DFT results

Compound, System, Method, Remark, "V_built-in (top-electrode minus bottom-electrode electron barrier, zero electric displacement) [V]"
short-circuited TiN(001)/BaTiO₃(001)/TiN(001) heterostructure with BaTiO₃ in the tetragonal P4mm phase, "16 cation planes thick, ending in TiO2 below and BaO above, rock-salt TiN strained to fit the film, abrupt single-domain model", r2SCAN+rVV10, "not checked against measurements; the electrode is strained by up to 6.1%; carriers spilled into the film in r2SCAN+rVV10, so barriers and fields reflect a pinned band edge, not the interface; rough, as the potential in the film isn't linear; such voltages were far off in lab checks, mostly with the wrong sign", -0.29
a shorted capacitor of polar (Pca21) Hf0.5Zr0.5O2 (111) between Ru(0001) electrodes, "6 cation planes thick, ordered alloy, hcp Ru strained to fit the film, abrupt single-domain model, polarization counted from cubic fluorite, with 1/2 O removed and 1/2 N added for each outermost cation at its top interface", LDA on r2SCAN+rVV10 geometries, "not checked against measurements; such voltages were far off in lab checks, mostly with the wrong sign", -0.21
shorted metal-ferroelectric-metal structure of Pca2_1 Hf₀.₅Zr₀.₅O₂(001) with W(110) as top and bottom electrodes, "thickness: 8 cation planes, alloy: ordered, electrodes: bcc W strained to the film, model: abrupt, single-domain, P reference: cubic fluorite, top interface: 1/2 added F per outermost cation", PBEsol on r2SCAN+rVV10 geometries, "not checked against measurements; such voltages were far off in lab checks, mostly with the wrong sign", -0.09
polar Pca2_1 Hf₀.₅Zr₀.₅O₂(001) slab between the Ti faces of two TiN(111) electrodes shorted together, "8 cation planes thick, ordered alloy, rock-salt TiN strained to fit the film, abrupt single-domain model, polarization counted from cubic fluorite, with 1/6 O removed for each outermost cation at its top interface", LDA on r2SCAN+rVV10 geometries, "not checked against measurements; a band edge is near the Fermi level in r2SCAN+rVV10, so carriers may spill into the film; such voltages were far off in lab checks, mostly with the wrong sign", -0.10